At the GGA-PBE level, a sheet of AlBr3 (on the lattice of IrBr3) shows a valence band maximum below the vacuum level of 7.04 eV.
At the LDA level, GaAlBN3 (P3m1, trigonal) shows a computed bandgap of 3.12 eV.
At the LDA level, NaTaSe3 (R3c, rhombohedral) (remark: without LO-TO splitting) shows a highest Γ-point phonon frequency of 287 cm^-1.
According to RPBE, Mg2HfGeO6 (R3, rhombohedral) has a computed min. direct gap of 4.515 eV.
According to PBE0@PBE, NaSbBr2Cl2 (Pm, monoclinic) (+1% biaxial strain parallel to (100)) has a computed min. direct gap of 3.653 eV.
According to LDA, LiSn2B4 (Amm2, orthorhombic) has a ΔE_f of 0.57 eV per atom.
At the r²SCAN level, Sn3Si7 (R3m, rhombohedral) (-1.6% biaxial strain parallel to (0001)) shows a relative change in the (0001) interplanar spacing of 0.692 %.
According to MACE-MPA-0+D3(BJ) (machine-learned potential), BeMg3O4 (P3m1, trigonal) has a cell volume per atom of 10.8 A^3/atom.